Computed values

Within rev-vdW-DF2, a (110)-oriented surface of MnNiAl<sub>2</sub> intermetallic (space group P4/mmm) (3.9 Å thick) is found to have a density of states within about 0.2 eV of the Fermi level of 0.674 states/eV per atom, a spin polarisation near the Fermi level of 21.77 % and a largest spin moment on one atom of 2.271 μB. Within vdW-DF, Ag(001) surface (10.1 Å thick) is found to have a density of states within about 0.2 eV of the Fermi level of 0.271 states/eV per atom. Zr<sub>2</sub>NbCN<sub>2</sub>(010) surface (space group Imm2) (6.8 Å thick) was studied in DFT (PBEsol), where its density of states within about 0.2 eV of the Fermi level equals 0.305 states/eV per atom. A (110)-cut slab of TiAu intermetallic (approx. thickness 7 Å, Pt instead of the outermost Au) was studied in DFT (PBE), where its density of states within about 0.2 eV of the Fermi level equals 1.115 states/eV per atom, its spin polarisation near the Fermi level equals 20.46 % and its largest spin moment on one atom equals 0.468 μB. NiPd intermetallic (space group R-3m) was studied in DFT (PBE), where its density of states within about 0.2 eV of the Fermi level equals 1.622 states/eV per atom, its mean Fermi velocity equals 2.781 10⁵ m/s, its spin polarisation near the Fermi level equals -77.61 % and its largest spin moment on one atom equals 0.806 μB. A (100)-cut slab of NbWGe<sub>2</sub>Si<sub>2</sub> (around 12 Å in thickness, indices relative to the ordered structure's axes, outermost Ge exchanged for Pt) was studied in DFT-LDA, where its density of states within about 0.2 eV of the Fermi level equals 0.495 states/eV per atom. A (010)-oriented surface of TaTiO<sub>4</sub> (tantalum titanium oxide) (space group Cmmm) (6.8 Å thick) was studied in DFT (PBE) (remark: doubtful), where its density of states within about 0.2 eV of the Fermi level equals 0.328 states/eV per atom and its spin polarisation near the Fermi level equals 71.18 %. A (001) film of Cu (about 7 Å thick, with Al for the outermost Cu) was studied in r2SCAN+D3(BJ), where its density of states within about 0.2 eV of the Fermi level equals 0.464 states/eV per atom. Within DFT (PBEsol), a (11-20)-oriented surface of FeCo<sub>5</sub> intermetallic (space group P-6m2) (3.7 Å thick) is found to have a density of states within about 0.2 eV of the Fermi level of 1.198 states/eV per atom and a largest spin moment on one atom of 2.885 μB. The (111) surface of Zr (space group Fm-3m) (5.1 Å film) was studied in DFT (PBE), where its density of states within about 0.2 eV of the Fermi level equals 1.935 states/eV per atom. The (10-11) surface of PtTe (space group R-3m) (13.5 Å film) was studied in DFT (PBE) (remark: doubtful), where its density of states within about 0.2 eV of the Fermi level equals 0.525 states/eV per atom. Within DFT (PBE), a (100)-oriented surface of RhNiAs (rhodium nickel arsenide) (space group P4/nmm) (8.9 Å thick) is found to have a density of states within about 0.2 eV of the Fermi level of 0.531 states/eV per atom. Within DFT (PBEsol), WC-type NbN(11-20) surface (5.9 Å thick) is found to have a density of states within about 0.2 eV of the Fermi level of 0.606 states/eV per atom. Within DFT (PBE), a (110)-oriented surface of TiIrSi<sub>2</sub> (titanium iridium silicide) (space group Pmc2<sub>1</sub>) (8.9 Å thick) is found to have a density of states within about 0.2 eV of the Fermi level of 0.456 states/eV per atom. The (010) surface of Ta2WMo2 (space group Fmmm) (9.1 Å film) was studied in DFT-LDA, where its density of states within about 0.2 eV of the Fermi level equals 0.797 states/eV per atom. rock-salt TaC(110) surface (7.9 Å thick) was studied in vdW-DF-cx, where its density of states within about 0.2 eV of the Fermi level equals 0.426 states/eV per atom. A sheet of NbBiCl (space group P3m1) (2 layers) was studied in rev-vdW-DF2 (remark: doubtful: the differences between the cells may be largely numerical noise or rounding), where its density of states within about 0.2 eV of the Fermi level equals 0.567 states/eV per atom. Within optB88-vdW, a (111)-oriented surface of La<sub>3</sub>Mg intermetallic (space group Pm-3m) (14.5 Å thick) (remark: doubtful) is found to have a density of states within about 0.2 eV of the Fermi level of 1.343 states/eV per atom. Within DFT-LDA, WMoSi<sub>4</sub> (tungsten molybdenum silicide) (space group Cmmm) is found to have a density of states within about 0.2 eV of the Fermi level of 0.082 states/eV per atom. Within DFT (PBEsol), B33 ZrNi is found to have a density of states within about 0.2 eV of the Fermi level of 0.688 states/eV per atom and a mean Fermi velocity of 3.135 10⁵ m/s. The (100) surface of Cu2Sb-type MnAlGe (space group P4/nmm) (7.7 Å film) was studied in optB86b-vdW, where its density of states within about 0.2 eV of the Fermi level equals 0.667 states/eV per atom, its spin polarisation near the Fermi level equals -13.25 % and its largest spin moment on one atom equals 2.540 μB. Within DFT (PBEsol), a (110)-oriented surface of TiNiCu intermetallic (space group I4mm) (6.6 Å thick) is found to have a density of states within about 0.2 eV of the Fermi level of 0.778 states/eV per atom. Within DFT (PBE), a (010)-oriented surface of ScNbSi<sub>2</sub> (scandium niobium silicide) (space group Pmc2<sub>1</sub>) (5.2 Å thick) is found to have a density of states within about 0.2 eV of the Fermi level of 0.954 states/eV per atom. B20 MnSi (space group P2<sub>1</sub>3) was studied in PW91, where its density of states within about 0.2 eV of the Fermi level equals 0.625 states/eV per atom, its spin polarisation near the Fermi level equals -49.39 % and its largest spin moment on one atom equals 0.979 μB. When MnSi (P213) is measured, the ordered moment is 0.4 μB (B20, for Mn, approximate, low-temperature helical phase).